First-principles data

HSE06 run on LaTi₂O₅ (space group Pmmn) finished: largest absolute integrated magnetization in any Ti atomic sphere = 0.47 μ_B
r2SCAN run on LiPb₂InO₆ (space group R3) finished: calculated direct band gap = 1.01 eV, calculated band gap with SOC = 0.94 eV
r2SCAN run on LaMgSn₆ (space group P4/mmm) finished: elastic stiffness C11 = 91.5 GPa, elastic stiffness C12 = 36.3 GPa, elastic stiffness C13 = 44.0 GPa, elastic stiffness C33 = 72.9 GPa, elastic stiffness C44 = 24.1 GPa, elastic stiffness C66 = 15.5 GPa
r2SCAN run on ThSi2 (space group P6/mmm) finished: hyperbolic spectral bandwidth Δ(ħω) = 0.00 eV, mean imaginary part of the interband dielectric function from 800 to 2500 nm = 65
r2SCAN run on VIrGa (space group P-62m) finished: DOS(EF) = 0.32 per eV per atom
r2SCAN run on Ca₂PdP₂ (space group C2/m) finished: formation energy from the elements = -1.13 eV atom⁻¹
r²SCAN+rVV10 run on C₅H₁₂N₂O₃ (space group P2/c) finished: effective mass of electrons at an angle of 9° to [10−1] = 1.1 m₀, effective mass of electrons at an angle of 22° to [101] = 5.5 m₀, conduction-band effective mass along b = 6.9 m₀
r2SCAN run on Nb₅Zn (space group P4/mmm) finished: reflectance (λ = 450 nm) = 56 %, reflectance (λ = 550 nm) = 62 %, reflectance (λ = 633 nm) = 63 %, reflectance (λ = 650 nm) = 64 %